Simulation summary

r2SCAN gives Al₂Tl₂SSe₃ (#156) (-1% biaxial strain in the (0001) plane) a strain component in the direction normal to (0001) of 0.579 %.
r2SCAN predicts that V6Mo (R-3) (+3% biaxial strain in the (0001) plane) has a strain component in the direction normal to (0001) of -4.299 %.
r2SCAN gives ordered Ga₀.₂₅Al₀.₇₅N (#166) (-2% biaxial strain in the (0001) plane) a strain component in the direction normal to (0001) of 0.402 %.
r2SCAN predicts that CsRbLa₂O₄ (#187) (+3% biaxial strain in the (0001) plane) has a strain component in the direction normal to (0001) of -1.739 %.
r2SCAN gives HgCd4STe4 (R3m) (+1.6% biaxial strain in the (0001) plane) a strain component in the direction normal to (0001) of -1.285 %.
HSE06 gives Zn2Cd4SeTe5 (P3m1) (+1.5% biaxial strain in the (0001) plane) a strain component in the direction normal to (0001) of -1.039 %.
r2SCAN predicts that Cr₂MoVN₄ (#156) (+0.8% biaxial strain in the (0001) plane) has a strain component in the direction normal to (0001) of -0.366 %.
r2SCAN gives Fr6Se2IBr (P-6m2) (-2% biaxial strain in the (0001) plane) a strain component in the direction normal to (0001) of 1.751 %.
r²SCAN+D3(BJ) gives Sb₂S₂Te (#166) (+1.5% biaxial strain in the (0001) plane) a strain component in the direction normal to (0001) of -1.613 %.
HSE06 predicts that Hf₂N₂Se (#194) (-0.75% biaxial strain in the (0001) plane) has a strain component in the direction normal to (0001) of 0.528 %.
r2SCAN predicts that Ga2Al2N3P (P3m1) (-0.8% biaxial strain in the (0001) plane) has a strain component in the direction normal to (0001) of 0.445 %.
r²SCAN+D3(BJ) gives indium(II) telluride (#166) (-2.4% biaxial strain in the (0001) plane) a strain component in the direction normal to (0001) of 1.534 %.
HSE06 predicts that Cs3Bi2Br9 (P-3m1) (-1.5% biaxial strain in the (0001) plane) has a strain component in the direction normal to (0001) of 1.165 %.
r2SCAN gives Al₃B₃As₄Sb₂ (#156) (-1.5% biaxial strain in the (0001) plane) a strain component in the direction normal to (0001) of 0.564 %.
PBEsol predicts that NaGdSe₂ (#166) (-1.6% biaxial strain in the (0001) plane) has a strain component in the direction normal to (0001) of 1.320 %.
r2SCAN predicts that Pb₄SnS₄Se (#166) (+1% biaxial strain in the (0001) plane) has a strain component in the direction normal to (0001) of -1.034 %.